{"compound": "wurtzite aluminum nitride", "space_group": "No. 186", "system": "Ru-on-Al substitution (RuAl), spin magnetic moments of 0 and 1 μB in charge states +1 and 0, respectively", "method": "HSE06 + one-dimensional multiphonon theory", "remark": "from an extrapolated curve; other routes probably dominate; such values missed their lab check badly, and real capture can be far faster", "electron capture cross-section σn at 300 K via direct multiphonon emission, defect charge q = +1 before capture [cm²]": 8.3e-23, "electron capture cross-section σn at 150 K via direct multiphonon emission, defect charge q = +1 before capture [cm²]": 4.6e-23, "electron capture cross-section σn at 450 K via direct multiphonon emission, defect charge q = +1 before capture [cm²]": 3.6e-22, "electron capture coefficient Cn at 300 K by direct multiphonon capture, initial charge state +1 [cm³/s]": 1.8e-15, "local Arrhenius activation energy of the electron-capture cross-section σn at about 300 K, trap charge +1 before capture [eV]": 0.06}
{"compound": "gas-phase dissociative electron attachment e⁻ + Ru(EtCp)Me(CO) → Ru(EtCp)(CO) + CH3⁻", "method": "r²SCAN-D4//ωB97X-D3(BJ)", "remark": "not checked against measurements", "thermodynamic threshold energy at 0 K [eV]": 2.52}
{"compound": "amorphous Si₃N₄ slab bearing 4.3 NH₂ and 4.3 NH per square nanometer of surface", "system": "band of the symmetric N-H stretch of weakly hydrogen-bonded NH2 bonded to Si (one mode per cell), cell covering 1.2 square nanometres", "method": "rev-vdW-DF2", "remark": "not checked against measurements; one small patch, and a learned potential made the glass", "infrared intensity per cell for polarization perpendicular to the surface [km/mol]": 7.8}
{"compound": "SiO₂(101) surface in the α-cristobalite phase with a silanol number of 4.9 OH/nm² (single silanols)", "system": "etch step (*O)3SiF + HF(g) + MeOH(g) → (*O)2SiF2 + *OH + CH3OH(g) (HF breaking the Si-O back bond, with MeOH as the proton's relay), computational cell spanning 1.63 nm² in the surface plane", "method": "HSE06-D3(BJ)//r²SCAN+rVV10", "remark": "r2SCAN+rVV10 missed its lab check on barriers; a better way to the gas may need less", "effective barrier (largest energy rise from an earlier to a later state along the pathway, including desorption) [eV]": 1.68}
{"compound": "isolated neutral C–O atom pair", "system": "lowest-energy electronic solution found, classical scattering integral over the repulsive part of the pair potential, energy as ECM", "method": "scalar-relativistic PBE0", "remark": "not checked against measurements", "momentum-transfer cross section at 100 eV [Å²]": 1.10, "momentum-transfer cross section at 300 eV [Å²]": 0.623, "momentum-transfer cross section at 1000 eV [Å²]": 0.230, "momentum-transfer cross section at 3000 eV [Å²]": 0.0758}
{"compound": "hydroxylated monoclinic ZrO₂(-111) with 4.5 bridging OH/nm²", "system": "reaction O-Zr(C5H5)(NMe2)2* → O-Zr(C5H5)(NMeCH2)* + HNMe2 (hydrogen transfer between ligands; following O-H* + ZrCp(NMe2)3 → O-Zr(C5H5)(NMe2)2* + HNMe2; the grafted Zr is bonded to two O of the surface), cell cross-section 1.33 nm² parallel to the surface", "method": "transition-state theory on ωB97M-V//r²SCAN+rVV10", "remark": "not checked against measurements; the products lie above the transition state", "log10 of k in 1/s for the activated step at a temperature of 100 °C": -15.8, "log10 of k in 1/s for the activated step at a temperature of 200 °C": -9.7, "log10 of k in 1/s for the activated step at a temperature of 300 °C": -5.7, "log10 of k in 1/s for the activated step at a temperature of 400 °C": -2.9}
{"compound": "GaP", "space_group": "F-43m", "system": "in tension along [111], other stresses relaxed", "method": "DFT-PBEsol", "true axial stress σt under 1% tensile strain [GPa]": 1.56, "true axial stress σt under 2.5% tensile strain [GPa]": 3.89, "true axial stress σt under 5% tensile strain [GPa]": 7.44, "true axial stress σt under 7.5% tensile strain [GPa]": 10.6, "true axial stress σt under 10% tensile strain [GPa]": 13.2, "true axial stress σt under 12.5% tensile strain [GPa]": 15.0}
{"compound": "bare α-Al2O3(0001)", "system": "reaction Al* + 3 HCl(g) + pyridine(g) → Al vacancy holding 3 H + AlCl3(py)(g) (py = pyridine) at a top Al atom (originally bonded to 3 O), 1.37 nm² cell", "method": "RPBE//r²SCAN+rVV10", "remark": "not checked against measurements", "overall reaction energy per removed atom [eV]": -2.59}
{"compound": "a-In-Ga-O (cation ratio In:Ga = 2:1)", "system": "O atom (bonded to 2 In and 1 Ga; 2.91 Å from the defect) at an O vacancy holding two H (charge +2; as one H on metal and a hydroxyl; the missing O was bonded to 3 In and 1 Ga; nearest metals In at 2.1 Å, Ga at 2.1 Å, In at 2.4 Å, In at 2.6 Å and In at 3.3 Å)", "method": "DFT-r2SCAN", "remark": "such values missed their lab check; a learned potential made the glass", "¹⁷O quadrupole coupling constant (C_Q) [MHz]": 5.47, "asymmetry parameter η of the electric field gradient tensor": 0.51}
{"compound": "surface reaction Ti(C₆H₆)(NH₃)_ads → Ti(C₆H₆)(NH₂)_ads + H_ads on TiN(100), N/Ti termination", "method": "harmonic transition-state theory on optB88-vdW//rev-vdW-DF2", "remark": "the same calculation in rev-vdW-DF2 missed its lab check on barriers", "log10 kf(200 °C) in s⁻¹": 9.4, "log10 kf(300 °C) in s⁻¹": 10.0, "log10 kf(400 °C) in s⁻¹": 10.3, "log10 of the backward rate constant in site⁻¹ s⁻¹ at 300 °C and unit coverages": 3.2}
{"compound": "amorphous Ga-Zn oxide (Ga:Zn = 1:1)", "system": "Ga atom (neighbours O at 1.84, 1.85, 1.86 and 1.95 Å; nearest metal Zn at 2.76 Å; 4.65 Å from the defect) at an O vacancy (charge +1; the missing O was bonded to 1 Ga and 2 Zn; nearest metals Zn at 1.6 Å, Zn at 2.0 Å, Ga at 2.8 Å, Ga at 3.2 Å and Ga at 3.4 Å)", "method": "DFT-r2SCAN", "remark": "not checked against measurements; a learned potential made the glass; this method's Ga and In couplings were 30 to 70% too small in two measured radicals; the isotropic part lacks core polarization; this form is never the stable one in HSE06", "isotropic hyperfine coupling a_iso of gallium-69 [MHz]": 51.7, "⁶⁹Ga principal hyperfine coupling (smallest in magnitude) [MHz]": 50.4, "intermediate-magnitude principal value of the ⁶⁹Ga hyperfine tensor [MHz]": 50.7, "largest-magnitude principal value of the ⁶⁹Ga hyperfine tensor [MHz]": 54.0}
{"compound": "wurtzite GaN with Ge on 6.25% of the cation sites and compensating vacancies on 2.08% of the cation sites", "system": "stress-free, one quasi-random Ga44Ge3N48 cell", "method": "DFT-HSE06", "remark": "not checked against measurements", "kt2 (electromechanical coupling) [%]": 1.7}
{"compound": "bulk crystalline ZnO", "space_group": "P63mc", "system": "etch reaction ZnO(s) + 2 H(Me2amd)(g) → Zn(Me2amd)2(g) + H2O(g) (Me2amd = N,N'-dimethylacetamidinate)", "method": "r²SCAN+rVV10", "overall reaction energy per removed atom [eV]": 1.37}
{"compound": "Sn in place of one Ni atom 0.7 Å below the Ni-terminated δ-Ni2Si(100) surface", "system": "axes b < a < c, Sn relaxes off the site", "method": "rev-vdW-DF2", "Sn height above the topmost atoms of the clean surface [Å]": 0.73, "off-center displacement of Sn [Å]": 1.41, "distance between Sn and the closest Ni atom [Å]": 2.61, "distance between Sn and the closest Si atom [Å]": 2.66, "atoms-in-molecules (AIM) charge of tin [e]": 0.38, "largest atomic displacement in the host lattice [Å]": 0.23}
{"compound": "reaction of adsorbed N₂H₄ with adsorbed Br to give adsorbed NH₂NH and adsorbed HBr on Mo(110) pre-covered with 3.6 Br atoms per nm²", "system": "1.12 nm² of surface per periodic cell", "method": "optB88-vdW//rev-vdW-DF2", "remark": "the same calculation in rev-vdW-DF2 missed its lab check on clean surfaces' barriers", "barrier height from the separately adsorbed reactants [eV]": 2.01, "Ea of the reverse step, with the products adsorbed apart as the reference [eV]": 0.69}
{"compound": "amorphous mixed oxide of indium, gallium and zinc in the atomic proportions 2:1:2", "system": "In atom (bonded to 6 O; 3.02 Å from the defect) at interstitial H (charge -1; as a hydroxyl; nearest metals Ga at 2.4 Å, Zn at 2.4 Å, Zn at 2.6 Å, Zn at 2.7 Å and Zn at 2.9 Å)", "method": "HSE06 on r²SCAN geometries", "remark": "such values missed their lab check, which had only other elements; a learned potential made the glass; metals trap two of the electrons, and in HSE06 such forms are almost never as stable as charge +1; includes a lasting rearrangement of the glass; the sign means little, as η is near 1", "¹¹⁵In nuclear quadrupole coupling constant (C_Q) [MHz]": 106}
{"compound": "the gas-phase reaction BMe2(SiCl3) → BMe2 + SiCl3", "method": "a collision-limit estimate on ωB97M-V//PBE0-D3(BJ)", "remark": "not checked against measurements", "upper bound on log10(k∞/s⁻¹) at 200 °C": -23.1, "upper bound on log10(k∞/s⁻¹) at 300 °C": -15.8, "upper bound on log10(k∞/s⁻¹) at 400 °C": -10.7}
{"compound": "Ni₃AuSi₆", "space_group": "No. 166", "system": "r2SCAN lattice parameters and atomic positions", "method": "DFT-PBEsol", "ρλ along the a axis at constant λ [×10⁻¹⁶ Ω m²]": 12.7, "(ρ₀λ)_c, constant mean free path [×10⁻¹⁶ Ω m²]": 58.0, "ρλ product (constant mean free path, from the direction-averaged conductivity) [×10⁻¹⁶ Ω m²]": 17.2}
{"compound": "the gas-phase dissociation InCl3(NMe3)⁻ → InCl2(NMe3)⁻ + Cl", "method": "ωB97M-V//ωB97X-D3(BJ)", "remark": "not checked against measurements", "dissociation energy at 0 K [eV]": 2.81}
{"compound": "elementary step SiBrCl* + * → SiCl* + Br* on tetragonal MoSi₂(112) with Si termination", "method": "harmonic transition-state theory on rev-vdW-DF2", "remark": "this method missed its lab check on barriers", "log10 kf(200 °C) in s⁻¹": 10.7, "log10 kf(300 °C) in s⁻¹": 11.0, "log10 kf(400 °C) in s⁻¹": 11.2}
{"compound": "aqueous conversion of [BiCl4(H2O)2]⁻ (octahedral, singlet) to [BiCl4]⁻ (seesaw, singlet)", "system": "mass-balanced with liquid-phase water", "method": "PBE0-D3(BJ)/SMD//B3LYP-D4 with no outer waters", "remark": "not checked against measurements", "standard ΔG at 25 °C [kJ mol⁻¹]": -9.3}
{"compound": "the reaction Si3H8* → SiH3SiH2SiH2* + H* on Ru/Si-terminated CsCl-type RuSi(110)", "method": "harmonic transition-state theory on RPBE//rev-vdW-DF2", "remark": "the surface itself rearranges; it probably has a faster way to split", "log10 of the reactive sticking coefficient at 300 °C": 0.0}
{"compound": "α-gallium nitride", "system": "Fe–vacancy defect pair (FeGa–VN), charge +1, spin 5/2, about Cs symmetry, nucleus: Ga with 4 N at 1.94 to 1.95 Å, 3.19 Å from the atom with the most spin, mean of 2 alike", "method": "r²SCAN on HSE06 geometries", "spin density integrated over the atom's Voronoi cell [electrons]": 0.013}
{"compound": "Pca2_1 Hf₀.₅Zr₀.₅O₂:Ge with 3.12% Ge on the cation sublattice and 3.12% uncompensated O vacancies on the O sublattice", "system": "zero external stress, single Zr₁₆Hf₁₅GeO₆₂ SQS cell, concerted ferroelectric switching via tetragonal geometry", "method": "DFT (LDA)", "remark": "not checked against measurements", "transition-state energy for polarization switching, relative to the initial polar state [meV per formula unit]": 41.0, "relative energy of the reversed state (initial state = 0, dopants not redistributed) [meV per formula unit]": 25.7, "spontaneous polarisation along c, taken as half the switched charge [μC/cm²]": 51.4}
{"compound": "H₂ on Co/Si-terminated CoSi(100)", "method": "detailed balance with unit sticking on optB88-vdW//rev-vdW-DF2", "remark": "the same calculation in rev-vdW-DF2 missed its lab check on binding energies", "log10(kd/s⁻¹) for desorption at 200 °C": 9.2, "log10(kd/s⁻¹) for desorption at 300 °C": 10.2, "log10(kd/s⁻¹) for desorption at 400 °C": 10.8}
{"compound": "a free-standing (011) film of 8 cation layers cut from polar orthorhombic (Pca21) Hf0.5Zr0.5O2", "system": "polar axis c, Hf and Zr in alternate planes, with 1 × (OH⁻ added on the positive face and H⁺ added on the negative face) per 37 Å² cell", "method": "r²SCAN+rVV10", "remark": "not checked against measurements", "distance between cation planes 1 and 2, counting from the positively polarised side [Å]": 1.387, "distance between cation planes 2 and 3, counting from the positively polarised side [Å]": 1.979, "distance between cation planes 3 and 4, counting from the positively polarised side [Å]": 1.722, "distance between cation planes 4 and 5, counting from the positively polarised side [Å]": 1.841, "distance between cation planes 5 and 6, counting from the positively polarised side [Å]": 1.736, "distance between cation planes 6 and 7, counting from the positively polarised side [Å]": 1.877}
{"compound": "gas-phase reaction MoF5(NEt2) → MoF5 + NEt2", "method": "PBE0-D3(BJ)", "remark": "not checked against measurements", "BDE_298 [kJ mol⁻¹]": 192.5, "reaction entropy change at 298 K, 1 bar [J/(mol K)]": 207}
{"compound": "the asymmetric 35.4° grain boundary (1 -4 1)/(-11 -4 5) (Σ27) in L12 Al3Sc", "method": "DFT-r2SCAN", "radius of the largest sphere containing no nuclei [Å]": 2.42}
{"compound": "Si4O5N2 on Si(001)", "system": "mean line of the regular O atoms inside the amorphous Si4O5N2 in a stack", "method": "PBEsol on HSE06 geometries", "remark": "one small model of the interface", "std. dev. over atoms of the initial-state O 1s BE shift [eV]": 0.14}
{"compound": "Pt_Te point defect in suspended monolayer 2H-MoTe₂", "method": "rev-vdW-DF2", "remark": "not checked against measurements", "formation energy when neutral (from fcc Pt and solid Te) [eV]": 2.14}
{"compound": "Ti(CH₃)Cl₃* + SiH₃* → Ti(CH₃)Cl₂* + SiH₃Cl* step on the (111) surface of C54-phase TiSi₂ with Si termination", "method": "rev-vdW-DF2", "stretched Ti-Cl bond length in the TS geometry (bond breaking) [Å]": 3.04, "d(Cl–Si) at the transition state for the incipient bond [Å]": 2.25, "modulus of the imaginary harmonic frequency of the transition structure on a rigid slab [1/cm]": 70, "net charge on the adsorbate at the saddle point (Bader partitioning) [e]": -0.67, "zero-point energy correction to the forward activation energy [eV]": -0.07}
{"compound": "a regular Al-O bond near the interface of amorphous Al2O3 on amorphous InGaZnO4", "system": "0.3 Å into the amorphous InGaZnO4 from interface 1, total charge 0, reaction: among the atoms of Al-O + HF, a step that breaks In-O, In-O, In-O, In-O, In-O, O-Al and O-H and forms In-F, In-O, In-O, In-O, In-O, O-Al and O-H", "method": "DFT-r2SCAN", "remark": "one path at one site in one model; a more direct path may be much lower; may include a change elsewhere in the stack; only H's modes are counted, with one too many at the saddle; not checked against measurements", "ZPE correction to the forward barrier (H) [eV]": -0.076, "change in forward barrier height due to zero-point energy, deuterated [eV]": -0.054, "ZPE correction to the reverse activation energy (H) [eV]": -0.038, "zero-point energy correction to the reverse barrier for deuterium [eV]": -0.027, "reaction-energy shift from zero-point motion for ¹H [eV]": -0.039, "change in reaction energy due to zero-point energy, deuterated [eV]": -0.027}